DFT results

Si0.5Ge0.5/Ge on Ge(001) by HSE06+SOC -> CBO (Ge relative to Si0.5Ge0.5) 0.338 eV, VBO (Si0.5Ge0.5 relative to Ge) -0.290 eV, calculated band gap Eg of Si0.5Ge0.5 0.668 eV, calculated band gap Eg of Ge 0.716 eV
vertical HgI2/GeI2 heterostructure of monolayers by r2SCAN+rVV10 -> interlayer binding energy 8.54 meV/Å², separation between the two sheets 3.749 Å, interfacial dipole 0.046 eV
P42/mnm GeO2(100) on F-43m GaN(100) by r2SCAN+rVV10 -> ideal work of separation (W_sep) 3.36 J/m², shortest nearest-neighbour distance across the interface 1.82 Å, interfacial dipole -1.04 eV
Pnma SnS(100) on Fm-3m Mg2Ge(111) by r2SCAN+rVV10 -> ideal work of separation (W_sep) 0.60 J/m², shortest nearest-neighbour distance across the interface 2.63 Å, interfacial dipole 0.47 eV